Q: What does r2SCAN+rVV10 give for a surface Ti atom (bonded to 6 Si, and to N of the adsorbate; 0.1 Å below the adsorbate-free surface's top heavy atom) beside adsorbed atomic N on bare C54-TiSi2(001) (coverage 0.64 per nm²) (remark: the thin slab distorts; the surface is metastable, as it has a lower form)?
A: The minimum Ti–Si bond length is 2.48 Å, the longest Ti-Si bond distance is 2.84 Å and the Ti–N bond length to the adsorbate is 2.28 Å.